Calculated properties

- SrRh2B2N (space group I4/mmm), (101) surface, ending in half a plane of Sr over Rh: DFT (r2SCAN) outward relaxation of surface Sr atoms relative to the slab center -0.11 Å
- orthorhombic C4H6MnO6(010) (space group P2_12_12_1, orthorhombic), H-terminated, with HO, O, H (out of C2H), a half-occupied layer of H, 2 C (out of C2H) and O beneath: r2SCAN+U+rVV10 outward relaxation of surface H atoms relative to the slab center -0.23 Å
- orthorhombic AgNbO7Se2(110) (space group Cmcm, orthorhombic), O-terminated, with a half-occupied layer of Ag, Se and 3 O beneath: r2SCAN+rVV10 outward relaxation of surface O atoms relative to the slab center 0.33 Å
- monoclinic Al3Si2Y2(010) (space group C2/m, monoclinic), Al3Si2Y2-terminated, with Al3Si2Y2 beneath: DFT (r2SCAN) outward relaxation of surface Y atoms relative to the slab center 0.03 Å, outward relaxation of surface Al atoms relative to the slab center -0.02 Å, outward relaxation of surface Si atoms relative to the slab center 0.14 Å
- monoclinic C3Cl2La3(010) (space group P2_1/c, monoclinic), C-terminated, with Cl beneath: DFT (r2SCAN) outward relaxation of surface C atoms relative to the slab center -0.39 Å
- Sr3Y(BO3)3 (space group R-3), (31-42) surface, ending in O over O, O and BO: DFT (r2SCAN) outward relaxation of surface O atoms relative to the slab center -0.53 Å
- scheelite-type F4LiSc(112), F-terminated, with F and F beneath: DFT (r2SCAN) outward relaxation of surface F atoms relative to the slab center -0.02 Å
- monoclinic Nb2Se4Si(001) (space group P2_1/c, monoclinic), terminated by 2 Se, with Nb2Si beneath: r2SCAN+rVV10 outward relaxation of surface Se atoms relative to the slab center 0.00 Å
- apatite-type FO12Sr5V3(10-11), terminated by a half-occupied layer of O, with Sr, O, a half-occupied layer of O and SrVO beneath: DFT (r2SCAN) outward relaxation of surface O atoms relative to the slab center -0.07 Å
- hexagonal InN3Ti4(0001) (space group P6_3/mmc, hexagonal), terminated by a half-occupied layer of In, with Ti beneath: DFT (r2SCAN) outward relaxation of surface In atoms relative to the slab center -0.03 Å
- α-AlF3(10-14), F-terminated, with AlF beneath: DFT (r2SCAN) outward relaxation of surface F atoms relative to the slab center 0.32 Å
- orthorhombic Co3Si5Y2(010) (space group Ibam, orthorhombic), Si-terminated, with YCo beneath: DFT (r2SCAN) outward relaxation of surface Si atoms relative to the slab center -0.43 Å
- orthorhombic Ni2Pr2Sn(101) (space group Immm, orthorhombic), terminated by a half-occupied layer of Sn, with Pr beneath: DFT (r2SCAN) outward relaxation of surface Sn atoms relative to the slab center -0.16 Å
- monoclinic CuMg2O8V2(10-1) (space group P2_1/c, monoclinic), O-terminated, with O and O beneath: DFT (r2SCAN) outward relaxation of surface O atoms relative to the slab center 0.11 Å
- orthorhombic CGaTi3(010) (space group Cmcm, orthorhombic), terminated by a half-occupied layer of Ga, with 2 Ti beneath: DFT (r2SCAN) outward relaxation of surface Ga atoms relative to the slab center -0.14 Å
- triclinic C11H10Cl2CuIN2S2(010) (space group P-1, triclinic), HCl-terminated, with H beneath: r2SCAN+rVV10 outward relaxation of surface Cl atoms relative to the slab center 0.06 Å, outward relaxation of surface H atoms relative to the slab center -0.22 Å